First-principles data

## interstitial H near the interface of HfO2/SiO2 on Si(001) (model 2), 0.6 Å into the Si from interface 4, the lower (001) face of Si against SiO2, bonded to 1 O at charge +1, bonded to 1 Hf + 1 Si at charge -1, Fermi level at the VBM of Si, against H2 molecules
DFT-HSE06 results
remark: one site in one model; its depth differs with its charge; not checked against measurements
formation energy, charge state +1: -0.29 eV
formation energy, charge state -1: 1.75 eV

## Ir(100) with adsorbed CCHCO
optB88-vdW//rev-vdW-DF2 results
remark: the same calculation in rev-vdW-DF2 missed its lab check
E$_f$ [CH$_4$(g)/H$_2$O(g)/H$_2$(g) reference]: 3.43 eV